First-principles data

[HSE06 with spin-orbit coupling] ZrPoTe2Cl6 [P2]: VBM Rashba splitting coefficient calculated with HSE06 = 1.01 eV Å, overall uniaxial spin fraction at the conduction band minimum in HSE06 = 81 %, direct–fundamental bandgap difference ΔEg in HSE06 with SOC = 0.06 eV, overall weight of one spin axis in the VB-edge spin texture with the HSE06 hybrid functional = 81 %, HSE06 VBM valley splitting = 0.000 meV